DFT results

compound, case, theory, remark, result
reconstructed a-Al2O3 surface with F, "one impact of a neutral 5 eV H atom, projectile launched perpendicular to the surface, aimed to miss fluorine at height 0.7 Å by 1.32 Å and aluminum at depth 0.5 Å by 1.45 Å, 0 K substrate, negative depths lie above the highest host atom", r2SCAN molecular dynamics, "one trajectory, not a mean; a learned potential made the glass", instantaneous penetration depth of the projectile at 0.3 fs -3.23 Å; instantaneous penetration depth of the projectile at 2.3 fs -2.60 Å; instantaneous penetration depth of the projectile at 4.4 fs -1.97 Å; instantaneous penetration depth of the projectile at 6.4 fs -1.35 Å; instantaneous penetration depth of the projectile at 8.6 fs -0.74 Å; instantaneous penetration depth of the projectile at 10.8 fs -0.16 Å
"β-Si3N4(0001), bare and reconstructed", "one impact of a neutral 25 eV Ne atom, normal incidence, impact parameters 1.78 Å to N (0.8 Å deep) and 0.46 Å to Si (1.9 Å deep), slab at 0 K, depth measured from the topmost host atom, positive inward", r2SCAN molecular dynamics, "one trajectory, not a mean", instantaneous penetration depth of the projectile at 30.4 fs 0.89 Å; instantaneous penetration depth of the projectile at 39.2 fs 0.53 Å; instantaneous penetration depth of the projectile at 48 fs 0.08 Å; instantaneous penetration depth of the projectile at 57.5 fs -0.47 Å; instantaneous penetration depth of the projectile at 66.6 fs -1.06 Å; instantaneous penetration depth of the projectile at 75.5 fs -1.64 Å
initially clean buckled-dimer Si(100)-p(2×2) with 10.2 Cl atoms added per nm², "one impact of a neutral 35 eV Ar atom, vertical incidence, aimed 0.1 Å from the highest Si, line passing 1.85 Å from an Cl at z = +1.0 Å and 0.10 Å from an Si at z = 0 (z up from the top), slab 0 K, depth below the host's top atom, negative above", r2SCAN molecular dynamics, "one trajectory, not a mean", instantaneous penetration depth of the projectile at 43.4 fs -1.22 Å; instantaneous penetration depth of the projectile at 75.1 fs -1.77 Å; instantaneous penetration depth of the projectile at 102.1 fs -2.33 Å; instantaneous penetration depth of the projectile at 129.1 fs -2.91 Å